First-principles data

| crystal | case | method | remark | result |
|---|---|---|---|---|
| initially clean GaN(10-10) with 3.0 adsorbed HBr molecules per nm² | reaction HBr(g) → HBr(surface, split or whole), 0.99 nm² supercell | r²SCAN+rVV10 | not checked against measurements | mean reaction energy (from zero up to this coverage) -3.35 eV; mean reaction energy (from 2.0 per nm² up to this coverage) -3.11 eV |
| Si0.5Ge0.5(100) p(2×2) buckled-dimer surface with 3.3 O atoms nm⁻² adsorbed on the initially clean surface | reaction 1/2 O2(g) → O(surface), 1.23 nm² supercell | HSE06//r²SCAN+rVV10 | r2SCAN+rVV10 missed its lab check on metals; a rebuilt layer, which a real surface needn't reach; one random arrangement of the alloy | mean reaction energy (from zero up to this coverage) -3.81 eV; mean reaction energy (from 1.6 per nm² up to this coverage) -3.92 eV |
| initially bare CoSi2(111), ending in a Si-Co-Si trilayer, after adsorbing 0.9 S per nm² | reaction S(g) → S(surface), 1.10 nm² cell | rev-vdW-DF2//r²SCAN+rVV10 | not checked against measurements | mean reaction energy (from zero up to this coverage) -4.35 eV |
| HF-modified α-Al2O3(1-102) (1.6 molecules/nm² adsorbed on the bare surface) | reaction HF(g) → HF(surface, split or whole), 1.22 nm² supercell | (RPA+rSE)@PBEsol//r²SCAN+rVV10 | not checked against measurements | mean reaction energy (from zero up to this coverage) -2.22 eV |
| monolayer H-terminated Si(111) (one H per top Si atom) after adsorbing 1.7 HCl molecules per nm² | reaction HCl(g) → HCl(surface, split or whole), 1.15 nm² supercell | rev-vdW-DF2//r²SCAN+rVV10 | r2SCAN+rVV10 missed its lab check on metals; a rebuilt layer, which a real surface needn't reach | mean reaction energy (from zero up to this coverage) -0.44 eV; mean reaction energy (from 0.9 per nm² up to this coverage) -0.57 eV |
| α-quartz SiO2(10-10) with 7.6 vicinal silanols per nm², after adsorbing 1.5 HCl per nm² | reaction HCl(g) → HCl(surface, split or whole), 1.31 nm² supercell | rev-vdW-DF2//r²SCAN+rVV10 | not checked against measurements | mean reaction energy (from zero up to this coverage) -0.37 eV; mean reaction energy (from 0.8 per nm² up to this coverage) -0.38 eV |
| originally bare rutile-type SnO2(110) slab with 7.0 O nm⁻² removed and 2 F added in place of each | reaction O(surface) + F2(g) → 2 F(surface) + 1/2 O2(g), 1.29 nm² supercell | RPBE//r²SCAN+rVV10 | not checked against measurements; a rebuilt layer, which a real surface needn't reach; sensitive to the slab's thickness | mean reaction energy (from zero up to this coverage) -3.93 eV |
| initially clean GaAs(110) after adsorption of 1.5 F atoms per nm² | reaction F(g) → F(surface), 1.35 nm² supercell | rev-vdW-DF2//r²SCAN+rVV10 | r2SCAN+rVV10 missed its lab check on metals; a rebuilt layer, which a real surface needn't reach | mean reaction energy (from zero up to this coverage) -4.29 eV |
| Ge(100)-(2×1):H (one H on each dimer atom) with 1.6 H per nm² replaced by F | reaction H(surface) + HF(g) → F(surface) + H2(g), 1.28 nm² supercell | RPBE//r²SCAN+rVV10 | r2SCAN+rVV10 missed its lab check on metals | mean reaction energy (from zero up to this coverage) -0.29 eV; mean reaction energy (from 0.8 per nm² up to this coverage) -0.31 eV |
| rearranged form of bare monoclinic ZrO2(001), after replacing 0.9 O per nm² by S | reaction O(surface) + 1/2 S2(g) → S(surface) + 1/2 O2(g), 1.07 nm² supercell | HSE06//r²SCAN+rVV10 | not checked against measurements | mean reaction energy (from zero up to this coverage) 1.42 eV |
| N-covered Ru(10-10) at a coverage of 2.2 N atoms/nm², starting from the clean surface | reaction 1/2 N2(g) → N(surface), 0.92 nm² supercell | RPBE//r²SCAN+rVV10 | r2SCAN+rVV10 missed its lab check; r2SCAN+rVV10's magnetism here may be an artefact | mean reaction energy (from zero up to this coverage) -0.31 eV; mean reaction energy (from 1.1 per nm² up to this coverage) -0.33 eV |
| rearranged form of bare β-Si3N4(0001), after adsorbing 4.7 HF per nm² | reaction HF(g) → HF(surface, split or whole), 1.50 nm² cell | HSE06//r²SCAN+rVV10 | not checked against measurements; a rebuilt layer, which a real surface needn't reach; its edge-sharing tetrahedra may be unusually reactive | mean reaction energy (from zero up to this coverage) -3.87 eV; mean reaction energy (from 2.7 per nm² up to this coverage) -3.70 eV |